r²SCAN+rVV10 gives an unsupported 2-cation-layer HfO2 (101) slab cleaved from the tetragonal P42/nmc phase (orientation given in the axes of a 3.6 × 3.6 × 5.2 Å cell, both faces clean) (remark: not checked against measurements) a surface energy (mean of both faces) of 1.48 J/m², a ΔE_tot w.r.t. the bulk P21/c phase of 1158.7 meV per cation, a relative energy of the parent bulk polymorph, referenced to bulk monoclinic P21/c of 127.8 meV per cation and a vacuum-level difference ΔE_vac between the two sides (absolute value) of 0.00 eV. one-shot HSE06 on r²SCAN+rVV10 orbitals and geometries gives a self-supporting (100)-cut sheet of tetragonal anatase (I41/amd) TiO2 made up of 8 layers of cations (εxx = εyy = -2%, clean slab) (remark: not checked against measurements) a surface energy (mean of both faces, relative to the equally strained crystal) of 0.64 J/m². one-shot HSE06 on r²SCAN+rVV10 orbitals and geometries gives a vacuum-separated ZrO2 (110) slab containing 8 cation planes and constructed from the non-centrosymmetric orthorhombic structure (space group Pca2_1) (biaxially strained by -3%, bare surfaces, polar axis [001]) (remark: not checked against measurements; it may have no barrier to the lower form; only metastable) a surface energy (mean of both faces, relative to the equally strained crystal) of 1.67 J/m² and an excess energy over the strain-free bulk monoclinic polymorph (P21/c) of 600.5 meV per cation. RPBE//rev-vdW-DF2 predicts that the (10-11) surface of WAl5 intermetallic (P6322, hexagonal) (outer planes as cut: W/Al/Al/Al at depths of 0.0/0.3/0.6/1.0 Å) (remark: not checked against measurements) has a surface energy (at mid-range chemical potentials) of 2.08 J/m². LDA on rescaled PBEsol geometries gives the (553) surface of TiN (Fm-3m) (unreconstructed, vicinal to N-ended (111), second lowest-energy edge termination in PBEsol at midway chemical potentials, whose least coordinated atom is N with 2 neighbours, with 0.33 more N atoms per period than the crystal and its terraces would have) (remark: not checked against measurements; may include a rearrangement that the flat terrace's cell can't make) a surface energy (chemical potentials midway between the pure elements' limits) of 5.24 J/m². PBEsol predicts that the (1 1 -1) surface plane of tungsten silicide (C11b structure, unreconstructed, vicinal to (110), lowest-energy edge termination in PBEsol at midway chemical potentials, whose least coordinated atom is Si with 5 neighbours, with 1 more Si atom per period than the crystal and its terraces would have) (remark: not checked against measurements) has a surface energy (chemical potentials midway between the pure elements' limits) of 2.40 J/m². LDA on r²SCAN+rVV10 geometries predicts that an unsupported 8-cation-layer Hf0.5Zr0.5O2 (100) slab cleaved from the tetragonal P42/nmc phase (indices for lattice parameters 3.6, 3.6 and 5.2 Å, cation planes alternately Hf and Zr, ε_biaxial = +3%, pristine surfaces) (remark: not checked against measurements; it may have no barrier to the lower form; only metastable) has a surface energy (mean of both faces, relative to the equally strained crystal) of 1.80 J/m², an excess energy over the strain-free bulk monoclinic polymorph (P21/c) of 719.8 meV per cation and a vacuum-level difference ΔE_vac between the two sides (absolute value) of 0.00 eV. PBEsol on r²SCAN+rVV10 geometries gives an unsupported slab model of β-Ga2O3(100) built from 8 cation layers of the C2/m crystal (orientation given in the axes of a 12.2 × 3.0 × 5.8 Å cell, both faces clean) (remark: not checked against measurements) a surface energy (mean of both faces) of 0.59 J/m², an energy relative to the bulk β (C2/m) phase of 81.5 meV per cation and a vacuum-level difference ΔE_vac between the two sides (absolute value) of 0.00 eV. RPBE//rev-vdW-DF2 predicts that the (103) surface of NbAl3 (I4/mmm) (outer planes as cut: Al/Al/Al/Nb at depths of 0.0/0.6/1.2/1.7 Å, axes: 3.8 × 3.8 × 8.6 Å) (remark: not checked against measurements) has a surface energy (at mid-range chemical potentials) of 1.62 J/m². r²SCAN+rVV10 gives an isolated MgO(110) slab of 10 cation planes built from the B1 (Fm-3m) phase (2×2 slab, coverage of 1 H2O per 50 Å² on each face) (remark: this method missed its lab check) a surface energy (mean of both faces, relative to the crystal and free H2O at 0 K) of 1.84 J/m² and an average adsorption energy E_ads per H2O molecule, referenced to the clean slab (negative if favourable) of -2.681 eV. rev-vdW-DF2 predicts that the (210) surface of Mo3Al (Pm-3n) (outer planes as cut: Al/Mo/AlMo4/Mo at depths of 0.0/0.6/1.1/1.7 Å) (remark: not checked against measurements) has a surface energy (at mid-range chemical potentials) of 2.92 J/m², a surface energy (Al-poor limit) of 2.96 J/m² and a surface energy (Al-rich limit) of 2.88 J/m². optB88-vdW//rev-vdW-DF2 gives the (112) surface of moly disilicide (I4/mmm, tetragonal) (outer planes as cut: Si/Si/Mo/Si at depths of 0.0/0.7/1.3/2.0 Å, axes: 3.2 × 3.2 × 7.9 Å) (remark: not checked against measurements) a surface energy (at mid-range chemical potentials) of 2.09 J/m². LDA on r²SCAN+rVV10 geometries gives an unsupported (0001) nanosheet of 6 cation layers taken from the wurtzite polymorph of GaN (P6_3mc) (2×2 lateral cell of 35 Å², positive face decorated with OH⁻ and negative face with H⁺, 3 per face per cell) (remark: not checked against measurements) a surface energy (mean of both faces, relative to the crystal and free H2O at 0 K) of 0.12 J/m², an E − E(bulk P63mc wurtzite + free H2O) at 0 K of 21.9 meV per cation and a ΔE per surface charge pair added by H2O uptake, vs. the bare slab (negative if favorable) of -4.536 eV. RPBE//rev-vdW-DF2 gives the (10-11) surface of dipalladium silicide (P-62m, hexagonal) (outer planes as cut: Pd/Pd/Si/PdSi at depths of 0.0/0.5/0.7/1.2 Å) (remark: not checked against measurements) a surface energy (at mid-range chemical potentials) of 1.19 J/m². LDA on rescaled PBEsol geometries predicts that the (11-26) surface of Co (P63/mmc) (unreconstructed, vicinal to (0001)) (remark: not checked against measurements) has a surface energy of 3.33 J/m². In experiments on Co (phase not stated), the mean surface energy is 1.95 J/m² (at melting point).